Computed values

When the (110) surface of Sm3Ni3Sb4 [I-43d] (another cut, no spin) is calculated with r²SCAN, the surface formation energy is 1.15 J/m^2.

When the (112̄) face of monoclinic (CO₂)₂(SO₃) [C2] is calculated with r²SCAN+rVV10, the surface formation energy is 0.13 J/m^2.